Calculated properties

With r²SCAN, we obtain for a (130)-oriented surface of Au5Zn (Cmmm) a workfunction of 4.87 eV.

With r²SCAN, we obtain for a (001)-oriented surface of W6Al4Ge3Si4 (I4/mmm) a workfunction of 4.71 eV.

Calculations on a (100)-oriented surface of Ba3NTe (Cmcm) with GGA-PBEsol yield a workfunction of 2.13 eV.

With r²SCAN+rVV10, we obtain for a (100)-oriented surface of InTh5Te4 (Pmma) a workfunction of 2.94 eV.

Calculations on a (10-1)-oriented surface of Co2SnAs (P2_1/c) with r²SCAN+rVV10 yield a workfunction of 4.67 eV.

With r²SCAN, we obtain for a (012)-oriented surface of HfNiCu2 (Pmmn) (spin polarization neglected) a workfunction of 4.31 eV.

Calculations on the (103) surface of VRe2 (I4/mmm) with r²SCAN yield a workfunction of 4.99 eV.

With r²SCAN, we obtain for a (150)-oriented surface of CrNiB3 (Cmcm) a workfunction of 4.93 eV.

Calculations on a (111)-oriented surface of Ba2IrO6 (Fm-3m) with r²SCAN yield a workfunction of 4.88 eV.

Calculations on a (101)-oriented surface of CaRh3Si2 (Imma) with r²SCAN yield a workfunction of 4.39 eV.

With r²SCAN, we obtain for a (211)-oriented surface of Nb9O (Im-3m) a workfunction of 3.80 eV.

With r²SCAN, we obtain for the (103) surface of LaPtAuSn2 (P21/m) a workfunction of 4.07 eV.

Calculations on a (01-13)-oriented surface of Ni3Ru2Al6 (P-3m1) (spin polarization neglected) with r²SCAN yield a workfunction of 4.65 eV.

With r²SCAN, we obtain for a (023)-oriented surface of Mo9Zn7Al20 (C2/m) a workfunction of 4.43 eV.

Calculations on a (130)-oriented surface of Pt3Ag2Au4 (C2/m) with r²SCAN+rVV10 yield a workfunction of 5.04 eV.

Calculations on the (100) surface of Ta3VNi2 (Fmm2) with r²SCAN yield a workfunction of 4.26 eV.